Compound  Symmetry  System  Functional  Remark  Result
clean gold (111) surface  -  ordered monolayer of the alkyne C6H10 (R-C≡CH → RCC* + ½ H2, R = butyl), molecular coverage 3.92 nm⁻², 2 per periodic cell  optB88-vdW on rev-vdW-DF2 geometries  this kind of calculation missed its lab check; such changes were mostly too negative; noisy by about 0.05 eV; without the herringbone reconstruction  work function change upon coating -2.04 eV
Al₄AsSb₃  P-43m  cobalt at an interstitial site, ordered alloy, chemical potentials referenced to the elemental phases  rev-vdW-DF2 with HSE06 band edges  a lower state may be missing; not checked against measurements  formation energy for E_F in the middle of the band gap 1.65 eV; favored charge state for the Fermi level at the gap center 1 e
MoC (molybdenum monocarbide)  P-6m2  indium on the carbon site  RPBE on r²SCAN geometries  not checked against measurements  solution energy of In relative to bulk In and diamond 9.20 eV
reaction Al(N(CH3)2)2(iPr-amd)* → Al(N(CH3)2)2* + iPr-amd* on Al/Cu-terminated θ-CuAl2(101)  -  iPr-amd: N,N'-diisopropylacetamidinate  harmonic transition-state theory on r²SCAN+rVV10//rev-vdW-DF2  the same calculation in rev-vdW-DF2 missed its lab check on barriers; the surface itself rearranges; DFT didn't follow the whole path  log10 of the forward rate coefficient in s⁻¹ at 200 °C -4.3; log10 of the forward rate coefficient in s⁻¹ at 300 °C -1.4; log10 of the forward rate coefficient in s⁻¹ at 400 °C 0.6; common logarithm of the rate constant of the back reaction in s⁻¹ per site, at 300 °C and unit coverages -2.8; log10 of the reactive sticking probability at 300 °C -4.6
phosphosilicate glass with one P to eight Si (modelled as Si32P4O74)  -  reaction P=O + H2 → P(H)-OH of one molecule with one P=O bond, at one 1.45 Å bond picked for a low transition state, with the attacked P bonded to 4 O, and the double bond's O to 1 P  PBE0-D3(BJ) on r²SCAN+rVV10 geometries  not checked against measurements; the glass is a bond-switching model  E(pre-reaction complex) − E(empty glass) − E(free molecule) 0.14 eV
TaCp2 adsorbed on N-terminated ε-TaN(10-11)  -  -  optB88-vdW//rev-vdW-DF2  the same calculation in rev-vdW-DF2 missed its lab check  formation energy referenced to solid Ta and gas-phase CH₄ and H₂ 7.76 eV
otherwise clean InSb(110) surface  -  reaction H* + H* → H2(g) (recombinative desorption) at two top atoms that face each other across a trough (In-H and Sb-H), cell cross-section 1.80 nm² parallel to the surface  rev-vdW-DF2//r²SCAN+rVV10  not checked against measurements  energy change of reaction, final state = separated products -0.71 eV; E_rxn, adsorbed final state, no desorption -0.76 eV; desorption energy of the gaseous product 0.06 eV
otherwise H-covered Si(110)  -  reaction SnH3* + H* → SnH2* + H2(g) (elimination from an adsorbed fragment; the group's H leaves with the other site's H) at two bonded surface atoms (Si-SnH3 and Si-H), 1.25 nm² cell  HSE06-D3(BJ)//r²SCAN+rVV10  not checked against measurements; the path ends above the lowest product, and the step's own rise may be far lower; the path's product lies well above the lowest  effective activation barrier E_eff (maximum height of any state above any preceding state, desorption included) 1.99 eV
wurtzite GaN  P63mc  Sc on Ga's site next to a vacancy of N, charge -1, spin 1, about Cs symmetry, nucleus: N with 4 Ga at 1.94 to 2.00 Å, 3.14 Å from the atom with the most spin  r²SCAN on HSE06 geometries  the ground state is unsure  quadrupolar coupling constant C_Q for nitrogen-14 0.36 MHz; integrated spin magnetization in the atom's Voronoi volume 0.088 electrons
the gas-phase insertion TaH3Cp2 + SiF2 → TaH2(SiHF2)Cp2  -  -  ωB97X-D3(BJ)  -  d(Ta-H) for the reacting bond of reactant 1 1.77 angstrom; Ta-H Mayer BO (reacting bond, reactant 1) 0.92; Hirshfeld stockholder charge of the first reactant's tantalum atom 0.25 e
polar orthorhombic (Pca21) Hf0.5Zr0.5O2 with Sr on 3.12% of the cation sites and compensating vacancies on 1.56% of the O sites  -  clamped to the polar phase's (001) plane at -1% biaxial strain, in its own lowest orientation, one quasi-random Zr16Hf15SrO63 cell  HSE06 on r²SCAN+rVV10 geometries  not checked against measurements  calculated bandgap (counting any defect levels) 5.2 eV
V_O complex with 2 N replacing 2 neighboring O, near the a-HfO₂/a-In₂O₃ interface  -  2.0 Å from interface 1 on the amorphous HfO₂ side  HISS  one site in one model; a metastable level in HSE06; the defect moves or rebonds away from this site; a nearby site is lower; a lower state of another sort isn't counted; includes a wider rearrangement of the stack; an unsure charge correction; the same calculation in HSE06 missed its lab check  +6/+5 trap level above the valence band edge of amorphous In₂O₃ 2.91 eV
amorphous oxide of In and Zn in the atomic ratio 1:3  -  Zn atom (bonded to 4 O; 2.48 Å from the defect) at interstitial H (charge +1; as a hydroxyl; nearest metals Zn at 2.4 Å, In at 2.5 Å, Zn at 2.5 Å, In at 2.6 Å and Zn at 3.0 Å)  HSE06 on r²SCAN geometries  such values missed their lab check; a learned potential made the glass  QCC C_Q for Zn-67 18.3 MHz
OH-terminated m-HfO₂(-111) (terminal OH: 2.3 nm⁻², bridging OH: 2.3 nm⁻²)  -  surface Hf atom (bonded to 6 O, and to N of the adsorbate; 1.8 Å below the adsorbate-free surface's top heavy atom) beside intact adsorbed SiH3(NEt2), surface concentration Γ = 0.76 nm⁻²  r²SCAN ΔSCF on r²SCAN+rVV10 geometries  its lab check passed, but had no case like this; its calibration, in a metal, may not carry over; less sure for a transition metal in a compound  BE(Hf 4f7/2) relative to E_vac of the surface prior to adsorption (single-line experimental calibration) 21.42 eV
substitutionally V-doped HfS₂ (P-3m1, 2.08% of Hf sites, 3.1×10²⁰ cm⁻³)  -  layered bulk, neutral dopants in a periodic supercell, undoped r2SCAN+rVV10 lattice parameters, without SOC  r²SCAN on r²SCAN+rVV10 geometries  not checked against measurements  calculated host bandgap before doping 1.388 eV
bare Ta(110) surface  -  N atom (in C2H6N; bonded to 2 C, and to 2 Ta of the surface) of the adsorbed product of the step Hf(NMe2)4 → Hf(NMe2)3* + NMe2*, surface concentration Γ = 0.81 nm⁻²  RPBE ΔSCF on r²SCAN+rVV10 geometries  not checked against measurements; the product may have lower forms  BE(N 1s) + Φ(adsorbate-free surface) − BE(N 1s, N bonded to 2 C and Hf in Hf(NMe2)4 gas) 0.36 eV